Computed values

CO on unpassivated GaN(10-10), molecular adsorption, coverage 1.01 nm⁻²
functional: r2SCAN+rVV10
Q_Bader(adsorbate), net: 0.08 e
VL shift upon adsorption: 0.60 eV

OH adsorbed on AlN(0001) with NH2 on 3/4 of the top Al atoms and NH3 on the remaining 1/4, molecular adsorption, coverage 1.00 nm⁻²
functional: r2SCAN+rVV10
remark: the slab has an unscreened polarization field
Q_Bader(adsorbate), net: -0.41 e
VL shift upon adsorption: 0.41 eV
size of the Hirshfeld-partitioned spin moment on the adsorbed species: 0.53 μ_B

Ru(acac)3 adsorbed on Ru(0001) precovered with 5.0 H per nm², 1.59 nm² cell, acac: acetylacetonate
functional: rev-vdW-DF2
remark: the search may have missed a lower arrangement of the layer
adsorbate net charge from Bader charge analysis: -1.05 e
change in work function due to adsorption: -1.44 eV
highest unscaled harmonic adsorbate frequency ω_max: 3111 cm⁻¹

1,3-dimethylimidazol-2-ylidene adsorbed on amorphous Si3N4 with 4.3 NH2 and 4.3 NH per nm², molecular adsorption, coverage 0.86 nm⁻²
functional: r2SCAN+rVV10
remark: one small patch, and a learned potential made the glass; the surface is metastable, as it has a lower form
Q_Bader(adsorbate), net: 0.04 e
VL shift upon adsorption: -0.29 eV

CH3CNHCH adsorbed on Ir(111)
functional: rev-vdW-DF2
adsorbate net charge from Bader charge analysis: -0.04 e
ΔWF on adsorption, 1.03 nm² per adsorbate: -1.32 eV
highest unscaled harmonic adsorbate frequency ω_max: 3374 cm⁻¹

ScCp adsorbed on Al/Sc-terminated Al3Sc(111) precovered with 13.8 Al per nm², 1.16 nm² cell
functional: rev-vdW-DF2
adsorbate net charge from Bader charge analysis: 0.83 e
change in work function due to adsorption: -0.39 eV
highest unscaled harmonic adsorbate frequency ω_max: 3143 cm⁻¹

CO on the (111) face of fluorinated bixbyite In2O3 with 3.4 bridging F/nm², molecular adsorption, coverage 0.56 nm⁻²
functional: r2SCAN+rVV10
remark: a bond of the surface opens
Q_Bader(adsorbate), net: 0.12 e
VL shift upon adsorption: 0.10 eV

AlCl2 adsorbed on Co(0001)
functional: rev-vdW-DF2
remark: some starts fell apart, so it may be short-lived
adsorbate net charge from Bader charge analysis: 0.41 e
ΔWF on adsorption, 0.85 nm² per adsorbate: 0.45 eV
highest unscaled harmonic adsorbate frequency ω_max: 531 cm⁻¹

CH3CCH2 on Ni-terminated delta-Ni2Si(100) (axes b < a < c)
functional: rev-vdW-DF2
adsorbate net charge from Bader charge analysis: -0.74 e
ΔWF on adsorption, 1.05 nm² per adsorbate: -0.33 eV
highest unscaled harmonic adsorbate frequency ω_max: 3052 cm⁻¹

EtCOOH adsorbed on fluorinated monoclinic HfO2(-111), with 18.3 F per nm², coverage 0.76 per nm², intact
functional: r2SCAN+rVV10
remark: the surface is metastable, as it has a lower form; a bond of the surface opens
Q_Bader(adsorbate), net: 0.10 e
VL shift upon adsorption: -0.76 eV

SiMe3(NHSiMe3) adsorbed on hydroxylated bixbyite Y2O3(111), with 3.1 bridging OH per nm², coverage 0.52 per nm², intact
functional: r2SCAN+rVV10
Q_Bader(adsorbate), net: -0.08 e
VL shift upon adsorption: -0.04 eV

CH2C(C)CH adsorbed on Ru/Si-terminated CsCl-type RuSi(110)
functional: rev-vdW-DF2
adsorbate net charge from Bader charge analysis: -1.87 e
ΔWF on adsorption, 0.97 nm² per adsorbate: -0.47 eV
highest unscaled harmonic adsorbate frequency ω_max: 3126 cm⁻¹

SiF(ads) on Mo3Si(110) with Si termination
functional: rev-vdW-DF2
adsorbate net charge from Bader charge analysis: -0.19 e
ΔWF on adsorption, 1.35 nm² per adsorbate: 0.27 eV
highest unscaled harmonic adsorbate frequency ω_max: 851 cm⁻¹

aniline adsorbed on bare cubic TaN(100), distorted, molecular adsorption, coverage 0.65 nm⁻²
functional: r2SCAN+rVV10
remark: the thin slab distorts; the surface is metastable, as it has a lower form
Q_Bader(adsorbate), net: -0.94 e
adsorbate-induced work function change: -0.23 eV

SiHCl adsorbed on Si-terminated tetragonal WSi2(112)
functional: rev-vdW-DF2
adsorbate net charge from Bader charge analysis: 0.02 e
ΔWF on adsorption, 1.24 nm² per adsorbate: 0.18 eV
highest unscaled harmonic adsorbate frequency ω_max: 2113 cm⁻¹

RhCp(CO) adsorbed on Rh(111)
functional: rev-vdW-DF2
adsorbate net charge from Bader charge analysis: -0.34 e
ΔWF on adsorption, 1.01 nm² per adsorbate: -0.76 eV
highest unscaled harmonic adsorbate frequency ω_max: 3091 cm⁻¹